Calculated properties

the loss of one H atom from adsorbed CH2NH to the Mo(110) surface, leaving CHNH* and H* was studied in rev-vdW-DF2 (remark: not checked against measurements), where its ΔE_rxn (species adsorbed separately) equals -0.63 eV.

the CH3N(C)CH2C(CH2)O* + O* → CH3N(C)CH2C(CH)O* + OH* step on the (111) surface of Ni was studied in r²SCAN+rVV10//rev-vdW-DF2 (remark: not checked against measurements), where its ΔE_rxn (species adsorbed separately) equals 0.16 eV.

CF3C(O)2CHC(CF3)O(a) → CHC(CF3)O(a) + CF3C(O)O(a) on the iridium (111) surface was studied in r²SCAN+rVV10//rev-vdW-DF2 (remark: not checked against measurements), where its ΔE_rxn (species adsorbed separately) equals -0.89 eV.

the reaction Cu(hfac)(vtms)* → Cu(hfac)* + vtms* on Al-terminated θ-CuAl2(001) (hfac: hexafluoroacetylacetonate, vtms: vinyltrimethylsilane, SiC5H12) was studied in rev-vdW-DF2 (remark: this method puts whole depositions too far uphill), where its ΔE_rxn (species adsorbed separately) equals -1.00 eV.

Within r²SCAN+rVV10//rev-vdW-DF2, the loss of one H atom from adsorbed PH2 to the Rh(211) surface, leaving PH* and H* (remark: not checked against measurements; the slab's lower magnetic state isn't used) is found to have a ΔE_rxn (species adsorbed separately) of -1.63 eV.

Within rev-vdW-DF2//r²SCAN+rVV10, the reaction [C5H7O2]* + TiCl4 → Cl* + [C5H7O2]TiCl3* at a full inhibitor layer of acetylacetone (enol) (bound by Hacac → C5H7O2* + ½ H2; 3.4 per nm²), less one molecule per cell, on clean TiN(100) (1.78 nm² of surface per supercell) (remark: not checked against measurements) is found to have a reaction energy to the adsorbed products, relative to the separated reactants of -0.96 eV.

The etch step *CuBr + *Br → CuBr2(g) (the Cu is an adatom, and takes Br from the terrace) on Cu(111) whose terrace holds 4.6 Br atoms per nm² (periodic surface cell, 0.88 nm² in area) was studied in rev-vdW-DF2//r²SCAN+rVV10 (remark: not checked against measurements; its electronic state is in doubt; the open-shell product is less sure), where its ΔEr for forming the separated products equals 2.53 eV, its desorption energy of the product molecule equals 2.89 eV and its desorption energy of the gaseous product relative to its most stable adsorbed state found equals 3.05 eV.

Within optB88-vdW//r²SCAN+rVV10, the reaction O-[C3H9Si]* + HfCp2Me2 → O-Hf(C5H5)2Me* + [C3H9Si]Me (HfCp2Me2 = bis(cyclopentadienyl)dimethylhafnium) at a full inhibitor layer of (dimethylamino)trimethylsilane (bound by SiMe3(NMe2) + H* → SiC3H9* + C2H7N; 2.8 per nm²), less one molecule per cell, on amorphous SiO2 with 4.1 OH per 100 Å² of surface (1.45 nm² of surface per supercell) (remark: not checked against measurements; one patch of a glass that a learned potential made; the separated products may be too high; the slab has a lower form) is found to have a net reaction energy with reactants and products at infinite separation of -0.73 eV.

Within RPBE//rev-vdW-DF2, *ScBr2 → *ScBr + *Br on the Al/Sc-terminated Al3Sc(111) facet (remark: this method puts whole depositions too far uphill) is found to have a ΔE_rxn (species adsorbed separately) of 0.88 eV.

The reaction Hf(NEtMe)4 → Hf(NEtMe)3* + NEtMe* (Hf(NEtMe)4 = tetrakis(ethylmethylamido)hafnium) at a full inhibitor layer of bis(dimethylamino)dimethylsilane (bound by SiMe2(NMe2)2 → SiC6H17N2* + ½ H2; 1.9 per nm²) on bare Ru(0001) slab (1.57 nm² of surface per supercell) was studied in r²SCAN+rVV10 (remark: not checked against measurements; a product has no bond to the surface, and might desorb; other bonds change too; the inhibitors move aside, over an unknown barrier), where its reaction energy to the adsorbed products, relative to the separated reactants equals 1.35 eV.

MoO(OH)Br2_ads → MoO2Br2_ads + H_ads on silicon-terminated tetragonal MoSi2(112) was studied in RPBE//rev-vdW-DF2 (remark: this method puts whole depositions too far uphill; the surface itself rearranges), where its ΔE_rxn (species adsorbed separately) equals -0.27 eV.

The reaction Si-H + H2O → Si-OH + H2 of one molecule with one Si-H bond in a-Si:H with 10 at.% H (H12Si108 model) (lowest value found among bonds of this type) was studied in r²SCAN on r²SCAN+rVV10 geometries (remark: the same calculation in r2SCAN+rVV10 missed its lab check on reaction energies; a learned potential made the glass; some cells of the glass have a lower form), where its energy of reaction (referenced to the free gas and pristine glass, with the byproduct desorbed to the gas phase, negative when favorable) equals -0.68 eV.